Relaxed structures from a DFT study of one Sr atom on free-standing monolayer 1H-MoS2 with two neighbouring empty S columns

They can include metastable forms and reference structures, such as a clean host or a free molecule. Learned potentials proposed many of the starting structures, and made any amorphous part.

A slab (Mo27S50Sr), relaxed in r2SCAN+rVV10:
78
Lattice="14.2758 8.2421 0 -14.2758 8.2421 0 0 0 17" pbc="T T F"
S 1.002 0.633 6.3
S -2.131 15.136 6.341
S 0.726 4.056 6.433
S -2.355 4.192 6.413
S 10.474 9.678 6.414
S 3.924 4.037 6.531
S -5.543 4.148 6.474
S 7.16 4.14 6.494
S 2.395 6.818 6.496
S -10.446 6.899 6.46
S -7.194 6.912 6.501
S -3.983 6.919 6.476
S -0.79 6.927 6.464
S 5.594 6.859 6.485
S 8.848 6.911 6.46
S -8.838 9.635 6.537
S 0.82 9.617 6.476
S 3.994 9.603 6.473
S 7.205 9.626 6.464
S -5.563 9.66 6.498
S -2.365 9.664 6.479
S -3.885 12.411 6.483
S -0.702 12.412 6.457
S 2.365 12.403 6.453
S 5.554 12.372 6.475
Mo -0.34 15.769 7.758
Mo 0.323 2.298 7.934
Mo -2.203 2.419 7.95
Mo 5.559 5.029 8.042
Mo -7.146 5.053 8.032
Mo -3.967 5.08 8.021
Mo -0.801 5.09 8.008
Mo 8.799 5.079 8.02
Mo -12.102 7.534 8.01
Mo -5.572 7.822 8.042
Mo -2.379 7.83 8.032
Mo 0.809 7.789 8.032
Mo 3.994 7.77 8.033
Mo 7.224 7.798 8.015
Mo 10.528 7.847 7.952
Mo 2.402 10.534 8.024
Mo 5.589 10.527 8.021
Mo -7.164 10.552 8.047
Mo -3.939 10.582 8.042
Mo -0.753 10.555 8.033
Mo 8.806 10.551 8.008
Mo -2.245 13.349 8.011
Mo 3.939 13.289 8.022
Mo 0.828 13.354 8.005
Mo 3.869 2.26 8.121
Mo 2.36 4.968 8.052
Mo -8.816 7.812 8.056
S 2.002 1.223 9.446
S 8.899 6.941 9.526
S 10.535 9.648 9.525
S -1.978 15.299 9.487
S 0.687 4.028 9.577
S -5.536 4.131 9.567
S -2.341 4.137 9.572
S 3.944 4.095 9.619
S 7.179 4.159 9.581
S 2.39 6.834 9.582
S -10.442 6.852 9.61
S -7.182 6.893 9.584
S -3.974 6.904 9.586
S -0.791 6.906 9.583
S 5.612 6.876 9.576
S -8.791 9.635 9.62
S 0.826 9.622 9.582
S 3.997 9.613 9.579
S 7.216 9.625 9.564
S -5.554 9.659 9.593
S -2.357 9.661 9.593
S -3.876 12.445 9.573
S -0.698 12.437 9.586
S 2.359 12.403 9.58
S 5.548 12.363 9.574
Sr -0.81 1.248 10.7

A slab (Mo27S50Sr), relaxed in r2SCAN+rVV10:
78
Lattice="14.2758 8.2421 0 -14.2758 8.2421 0 0 0 17" pbc="T T F"
S 0.077 2.068 6.228
Sr -11.587 9.454 6.248
S 11.838 7.022 7.235
S 8.726 6.953 7.45
S 10.333 9.781 7.392
S -2.296 4.248 7.534
S -5.483 4.253 7.519
S -10.135 6.932 7.468
S 5.535 6.872 7.531
S -0.744 6.965 7.547
S 3.997 9.644 7.503
S 0.834 9.676 7.538
S 7.173 9.671 7.474
S -2.323 9.755 7.524
S 2.464 12.41 7.461
S 5.664 12.405 7.489
S -3.873 12.505 7.497
S -0.665 12.507 7.47
Mo -1.166 0.75 7.615
S 7.128 4.184 7.551
S 2.357 6.853 7.591
S -7.066 6.993 7.574
S -3.915 7.005 7.553
S -5.528 9.745 7.563
S 0.932 15.346 7.577
S 3.758 4.002 7.66
S -8.832 9.701 7.678
Mo 10.354 7.944 8.937
Mo -2.441 2.412 9.022
Mo 8.783 5.157 9.037
Mo 7.168 7.84 9.035
Mo 5.606 10.573 9.041
Mo 8.754 10.621 9.027
Mo 4.073 13.305 9.027
Mo 0.963 13.409 9.002
Mo -2.224 13.495 8.988
Mo -7.067 5.119 9.082
Mo 5.53 5.061 9.117
Mo -3.909 5.163 9.103
Mo -0.798 5.182 9.139
Mo -11.667 7.638 9.11
Mo 3.987 7.838 9.086
Mo -5.488 7.912 9.121
Mo -2.331 7.932 9.093
Mo 0.818 7.858 9.121
Mo -7.118 10.63 9.132
Mo 2.438 10.602 9.06
Mo -3.897 10.69 9.076
Mo -0.723 10.681 9.064
Mo 2.369 5.111 9.243
Mo -8.661 7.83 9.16
Mo 3.864 2.286 9.331
Mo -0.131 16.301 9.434
S 1.778 1.285 10.033
S 0.713 3.921 10.224
S 12.148 7.183 10.455
S -5.49 4.19 10.624
S 7.197 4.245 10.635
S 5.596 6.926 10.619
S 8.825 6.992 10.556
S 0.836 9.738 10.633
S 4.018 9.688 10.62
S 7.191 9.669 10.592
S 10.356 9.694 10.57
S -2.312 9.792 10.636
S 5.628 12.386 10.607
S 2.452 12.478 10.583
S -3.826 12.58 10.568
S -0.667 12.602 10.562
S -2.332 4.183 10.683
S -10.231 6.797 10.711
S -7.044 6.932 10.681
S -3.9 6.995 10.662
S -0.793 6.974 10.683
S 2.421 6.958 10.709
S -8.703 9.684 10.725
S -5.476 9.772 10.66
S 3.954 4.177 10.772
